First-principles data

We ran PBEsol on the (010) surface of MgCd2STe2 (Imm2) (6.6 Å film) and found that its E$_{vac}$ − E$_{VBM}$ is 5.64 eV. When the (110) surface of HfZr$_2$Zn$_3$ (P4/mmm) (film thickness 4.6 Å) is calculated with r2SCAN+SOC (remark: doubtful: the cell's symmetry or starting geometry may have kept it from a lower structure), the electronic DOS in a window of about ±0.2 eV centered on the Fermi energy is 1.370 states/eV per atom. When a Ru atom occupying a Fe lattice site in ScFe$_4$P$_2$ (P4$_2$/mnm) (1/16 substitution) is calculated with PBEsol, the electronic DOS in a window of about ±0.4 eV centered on the Fermi energy is 0.958 states/eV per atom, the spin polarisation of the electronic states near the Fermi level is -5.68 %, the total spin magnetic moment of the cell is 10.14 Bohr magnetons and the largest local spin magnetic moment μ$_{spin}$ is 0.865 Bohr magnetons. When a Sn atom occupying a Si lattice site in orthorhombic zinc silicon nitride (Pna2$_1$) (1/8 substitution) is calculated with HSE06, the computed largest E$_g$ near the Fermi energy is 4.280 eV and the computed HOMO-LUMO energy gap ΔE$_{HL}$ is 4.280 eV. We ran MN15-L on Y$_6$PdPtAg$_4$ (I4/mmm) and found that its electronic DOS in a window of about ±0.4 eV centered on the Fermi energy is 0.859 states/eV per atom. When a neutral Hf-on-In antisite defect (next to 4 Hf, 4 In and 4 Sc) in Sc$_2$HfIn$_3$ (P4/mmm) (24-atom host supercell, chemical potentials taken from the elemental phases) is calculated with SevenNet-l3i5 (machine-learned potential), the energy of formation is 0.70 eV. When a Ge atom occupying an Ag lattice site in 3R-silver gallium oxide (1/7 substitution) is calculated with PBEsol (remark: doubtful), the total spin magnetic moment of the cell is 0.480 Bohr magnetons and the largest local spin magnetic moment μ$_{spin}$ is 0.070 Bohr magnetons. We ran r²SCAN on Cu substituting for Ru in Ta6VRu (I4/mmm) (1 in 4) and found that its unit cell dimension a is 4.534 angstrom, its unit-cell parameter c is 13.06 angstrom, its average distance from the impurity site to the 8 nearest atoms is 2.765 angstrom and its per-atom volume change ΔV/V$_0$ is -0.036 %.